DFT results

Formula, Symmetry, Case, Theory, Result
CsNaS, P63/mmc, -, GGA-PBEsol, incompressibility 21 GPa
NaBiTe2 (sodium bismuth telluride), R-3m, -, AM05, calculated E_gap 1.05 eV
ScCu5, F-43m, -, DFT-LDA, volume 12.5 A^3/atom
IrB, P4/nmm, -, GGA-PBEsol, bulk resistivity at room temperature 14.8 μΩ cm
CsAuO (cesium gold oxide), Cmcm, -, GGA-PBEsol, electron band mass 1.05 m0
NaHSe, C2, on the lattice of NaHS, PBEsol+SOC, calculated E_gap 2.37 eV
intermetallic TiNbVW, F-43m, +0.75% isotropic strain within the (001) plane, GGA-PBEsol, lowest optical-branch frequency at the BZ center (negative for an imaginary mode) 162.1 cm^-1
W2Ti, Cmmm, on the lattice of W2Mo, r2SCAN+D3(BJ), electronic density of states near the Fermi level (within about 0.2 eV) 1.042 states/eV per atom